crystal & symmetry & theory & calculated G0W0 band gap to which the spectrum is shifted [eV] & calculated QP gap at the G0W0 level [eV] \\
\hline
Ba2O6SnTi & Amm2 & G0W0 from r2SCAN & 4.14 & 4.14 \\